Simulation summary

C30H32N2O2S2Si2 in P-1 / r2SCAN+rVV10 shifted to the HSE06 gap / efficiency of an ideal solar cell 0.5 μm thick by direct absorption: 11.3 %
C6H5N3O2 in P2_12_12_1 / r2SCAN+rVV10 shifted to the HSE06 gap / efficiency of an ideal solar cell 0.5 μm thick by direct absorption: 3.6 %